{"compound": "elementary step CCHCHCHCHC* + O* → CCHCHCCHC* + OH* on Ru(0001)", "method": "r2SCAN+rVV10//rev-vdW-DF2", "remark": "not checked against measurements", "reaction energy E_rxn, non-interacting separate adsorbates [eV]": 0.51}